First-principles data

| Crystal | System | Functional | Remark | Activation barrier from the separately adsorbed reactants [eV] |
|---|---|---|---|---|
| reaction Ru(CH2CHCHCH2)(PhEt)* + O* → Ru(CH2CHCHCH2)* + cyclo[C(CH2CH3)CH(O)CHCHCHCH]* on Ru(10-11) | PhEt: ethylbenzene | rev-vdW-DF2 | this method missed its lab check; a lower path, on which other bonds change too, may exist; further bonds break past the saddle | 3.70 |